| Formula | Case | Theory | Remark | C_Q(¹⁷O) [MHz] |
|---|---|---|---|---|
| melt-quenched amorphous InGaZnO4 (quench rate 270 K/ps) | O atom (bonded to 1 In, 1 Ga and 2 Zn; 2.92 Å from the defect) at interstitial H (charge -1; as H on metal; nearest metals In at 1.8 Å, In at 2.8 Å, Zn at 3.1 Å, Ga at 3.1 Å and Zn at 3.3 Å) | LAK on r²SCAN geometries | such values missed their lab check; a learned potential made the glass; usually not the lowest form at this charge | 3.74 |